Compound & Case & Method & Remark & ΔV_vac relative to the unmodified surface, referenced to the bulk-like potential in the slab interior [eV] \\
\hline
a rearranged form of hydroxylated hexagonal La2O3(0001), with OH, after adsorbing 6.7 HCl per nm² & 1.20 nm² cell & RPBE//r²SCAN+rVV10 & a rebuilt layer, which a real surface needn't reach & 2.02 \\
Ge(111):Cl with one Cl on every top-layer Ge atom, plus 3.2 adsorbed Cl per nm² & 1.25 nm^2 surface supercell & r²SCAN+rVV10 & a rebuilt layer, which a real surface needn't reach; this method missed its lab check on level shifts & 0.27 \\